DFT results

Sc$_3$Co$_2$ZnIn$_3$ (space group P-6) by r²SCAN => formation energy per atom -0.38 eV atom⁻¹
FeAsO$_4$ (space group P2$_1$/c) by r2SCAN+U => elastic shear modulus 24 GPa, Young's modulus 60 GPa
Cd$_3$AsI$_3$ (space group Cm) by r2SCAN+rVV10 => formation energy per atom -0.49 eV atom⁻¹
Zn$_2$Si$_2$BN$_5$ (space group P2$_1$), compare: mixture by LDA => volume V calculated within the local density approximation (LDA) 9.00 A^3/atom, energy of formation ΔE$_f$ (DFT-LDA) -1.070 eV atom⁻¹